DFT results

spinel Sc2MnS4, Mn_Sc (q = 0) defect, 28-atom supercell, referenced to the pure elements by HSE06 (remark: not the ground state) -> defect formation energy 4.0 eV
PtNiPb2O6 in R3, No. 146, V_O (q = 0) defect (site 2 of 2), 40-atom supercell, referenced to the pure elements by PBEsol (remark: not the ground state; doubtful) -> defect formation energy 1.6 eV
HfTa2NbC4 in Pmm2, No. 25, V_Hf (q = 0) defect, 32-atom supercell, referenced to the pure elements by PET-MAD-S 1.6 (machine-learned potential) -> defect formation energy 5.8 eV
BaIr2Ga9 in P6/mmm, No. 191, Ba_Ir (q = 0) defect, 24-atom supercell, referenced to the pure elements by HSE06 (remark: doubtful: it includes the strain energy of another functional's geometry) -> defect formation energy 11.0 eV
Ga7P3As2Sb2 in Cm, No. 8, F_i (q = 0) defect, 42-atom supercell, referenced to the pure elements by SevenNet-0 (machine-learned potential) -> defect formation energy -1.9 eV
Zr3CuAl3Ge2 in P-62m, No. 189, Al_Ge (q = 0) defect, 27-atom supercell, referenced to the pure elements by rev-vdW-DF2 (remark: doubtful: it includes the strain energy of another functional's geometry) -> defect formation energy 0.5 eV
Y8CP3S4 in R-3m, No. 166, V_Y (q = 0) defect (next to 3 P and 3 S), 32-atom supercell, referenced to the pure elements by PBEsol -> defect formation energy 3.9 eV
NaC2O2 in P2_1/c, No. 14, V_C (q = 0) defect (site 1 of 2), 40-atom supercell, referenced to the pure elements by LDA (remark: doubtful: it includes the strain energy of another functional's geometry) -> defect formation energy 0.8 eV
Ca2SnS4 in Pbam, No. 55, V_Sn (q = 0) defect, 28-atom supercell, referenced to the pure elements by MACE-MPA-0 (machine-learned potential) -> defect formation energy 5.7 eV
MgHfPtZn in F-43m, No. 216, Hf_Pt (q = 0) defect, 32-atom supercell, referenced to the pure elements by PET-OMat-S (machine-learned potential) -> defect formation energy 4.0 eV
CrPd2Au in P4/mmm, No. 123, Au_Pd (q = 0) defect, 32-atom supercell, referenced to the pure elements by BEEF-vdW (remark: doubtful: it includes the strain energy of another functional's geometry) -> defect formation energy 0.3 eV
YCu4Ga in Cmmm, No. 65, V_Cu (q = 0) defect (6-fold site), 36-atom supercell, referenced to the pure elements by r²SCAN -> defect formation energy 0.9 eV
LaPd4Zn in Cmmm, No. 65, V_Zn (q = 0) defect, 36-atom supercell, referenced to the pure elements by r2SCAN+SOC (remark: doubtful: it includes the strain energy of another functional's geometry) -> defect formation energy 2.3 eV
Ti8C2N3 in C2/m, No. 12, V_Ti (q = 0) defect (next to 1 C and 3 N), 26-atom supercell, referenced to the pure elements by PET-MAD-S 1.6 (machine-learned potential) -> defect formation energy 4.3 eV
Ba2CuO2F2 in I4/mmm, No. 139, Ba_Cu (q = 0) defect, 35-atom supercell, referenced to the pure elements by r²SCAN -> defect formation energy -0.1 eV
cubic aluminium fluoride, Al_i (q = 0) defect, 64-atom supercell, Al-rich conditions by PET-OMAD-S (machine-learned potential) -> defect formation energy 3.6 eV
HfPd14Al in P4/mmm, No. 123, C_i (q = 0) defect, 32-atom supercell, referenced to the pure elements by MACE-MPA-0 (machine-learned potential) -> defect formation energy 0.3 eV
NbW6Mo in P4/mmm, No. 123, Mo_W (q = 0) defect (site 3 of 3), 32-atom supercell, referenced to the pure elements by optB88-vdW (remark: doubtful: it includes the strain energy of another functional's geometry) -> defect formation energy 0.0 eV
Rb2AgAuH6 in I4/mmm, No. 139, V_Ag (q = 0) defect, 40-atom supercell, referenced to the pure elements by LDA (remark: doubtful: it includes the strain energy of another functional's geometry) -> defect formation energy 1.3 eV
ordered Si0.5Ge0.25Sn0.25 in Pmm2, No. 25, V_Sn (q = 0) defect (next to 2 Ge and 2 Sn), 32-atom supercell, referenced to the pure elements by vdW-DF3-opt2 (remark: doubtful: it includes the strain energy of another functional's geometry) -> defect formation energy 0.1 eV
Ti3AlB4 in Pmmm, No. 47, B_Al (q = 0) defect, 32-atom supercell, referenced to the pure elements by PBEsol -> defect formation energy 1.8 eV
Ba2CuGeSi2 in Fmmm, No. 69, Ge_Si (q = 0) defect, 24-atom supercell, referenced to the pure elements by r²SCAN -> defect formation energy -0.2 eV
Pd8Zn2P in P4/mmm, No. 123, Pd_Zn (q = 0) defect, 44-atom supercell, referenced to the pure elements by r²SCAN -> defect formation energy 1.1 eV
ordered Sr0.5Ca0.5Ga2O4 in Imm2, No. 44, Ca_i (q = 0) defect, 28-atom supercell, referenced to the pure elements by SevenNet-l3i5+D3(BJ) (machine-learned potential) -> defect formation energy -0.8 eV
TaFe4In in F-43m, neutral Fe-on-Ta antisite, 24-atom cell, from the pure elements by rMS-RPBEl (remark: doubtful: it includes the strain energy of another functional's geometry) -> defect formation energy 1.1 eV
InGa2Al2N5 in Imm2, neutral In-on-Al antisite, 30-atom cell, from the pure elements by r²SCAN -> defect formation energy 3.5 eV
ordered Sn0.1Ge0.2Si0.7 in P1, No. 1, V_Ge (q = 0) defect (site 2 of 2), 30-atom supercell, referenced to the pure elements by HSE06 (remark: doubtful: it includes the strain energy of another functional's geometry) -> defect formation energy 3.8 eV
Ba2MgSeO6 in Fm-3m, No. 225, V_O (q = 0) defect, 40-atom supercell, referenced to the pure elements by r2SCAN+D3(BJ) -> defect formation energy 2.6 eV
Sr2Au3Bi in Fmmm, No. 69, V_Sr (q = 0) defect (13-fold site), 36-atom supercell, referenced to the pure elements by optB88-vdW (remark: doubtful: it includes the strain energy of another functional's geometry) -> defect formation energy 3.5 eV
Sr8AuAs5 in I-4, neutral Au-on-As antisite (site 1 of 2), 28-atom cell, from the pure elements by MACE-MPA-0+D3(BJ) (machine-learned potential) -> defect formation energy 1.4 eV
NiCo2Te4 in I4_1/amd, No. 141, Co_Ni (q = 0) defect, 28-atom supercell, referenced to the pure elements by r²SCAN -> defect formation energy 0.9 eV
Ti2ZrMoSe8, V_Se (q = 0) defect (next to 1 Mo and 2 Ti) in a sheet, 24-atom supercell, referenced to the pure elements by HSE06 (remark: doubtful: it includes the strain energy of another functional's geometry) -> defect formation energy 1.2 eV